Calculated properties

Compound; Space group; System; experimental value; Theory; Calculated smallest valence-to-conduction band gap at the same k-point [eV]
ZnTe; F-43m; +2.25% biaxial strain in the (111) plane; unstrained ZnTe (F-43m): band gap 2.26 eV (298 K); mTASK; 2.348
orthorhombic Al2GaScN4; #65; (100) biaxial strain, ε = -1%; -; hybrid DFT (HSE06); 3.561
tetragonal Zn5OSe4; #119; -; -; DFT (LDA); 0.836
tetragonal MgBa2F6; #139; -; -; rSCAN; 7.620